Computed values

[r²SCAN+rVV10] AgCoGaO₃ [Pmn2₁, No. 31], (100) slab, 4.0 Å thick film: density of states within about 0.2 eV of the Fermi level = 0.265 states/eV per atom, spin polarisation near the Fermi level = -71.23 %, largest spin moment on one atom = 2.422 μB